| crystal | space group | system | method | average nearest-neighbor distance ⟨d_NN⟩ [Å] | film thickness (nucleus to nucleus) [Å] | minimum interatomic distance [Å] |
|---|---|---|---|---|---|---|
| LuScO2 | R-3m, rhombohedral | (11-20) surface, 3.5 Å film | r²SCAN | 2.026 | 1.906 | 2.001 |
| Ir3Sn4 | R-3m | (10-11) surface, 7.1 Å film | r²SCAN | 2.668 | 5.384 | 2.647 |